Calculated properties

compound  case  theory  remark  mean Bader charge of the Si bonded to it (before the kick) [e]
HF-modified H-Si(111) (originally one H on each top Si, 1.7 HF/nm² added)  recoil ejection of H from the surface, outermost H atom with 1 H-Si bond to the surface, recoil along the outward surface normal, 1.15 nm² cell, 0 K  DFT-r2SCAN  Bader's method divides the host's own bonds unreliably  2.07